Computed values

At the WC level, La2BiAlO6 in R-3 shows a mean electron effective mass of 0.87 electron masses. At the DFT (PBE) level, CuBiF4 in R-3m (at 10 GPa) shows a mean electron effective mass of 1.02 electron masses. According to DFT-LDA, MgCdSn2O6 in R3 (5 GPa) has a mean electron effective mass of 0.22 electron masses. At the MS2 level, Al3PAs2 in P3m1 shows a mean electron effective mass of 0.33 electron masses. At the DFT (PBEsol) level, GeSi9 in R3m shows a mean electron effective mass of 0.26 electron masses. At the DFT (PBE) level, HfZr3O8 in P-4m2 (ε = +3.6% along [001], all other strain components zero) shows a mean electron effective mass of 0.99 electron masses. At the LAK level, GeSc4Te7 in P-3m1 shows a mean electron effective mass of 0.66 electron masses. According to DFT (PBEsol), CuInC2O6 in R-3 (remark: doubtful) has a mean electron effective mass of 0.82 electron masses. At the RPBE level, In3AlN4 in Cm (biaxial ε∥ = -1.5%, (001) plane) shows a mean electron effective mass of 0.07 electron masses. At the DFT (PBE) level, SnGe5Se2Te4 in Cm (-1% uniaxial strain along [001]) shows a mean electron effective mass of 0.28 electron masses. At the WC level, BST50 in P4mm shows a mean electron effective mass of 0.56 electron masses. According to DFT-LDA, Sn4S5Se3 in R3m has a mean electron effective mass of 0.31 electron masses.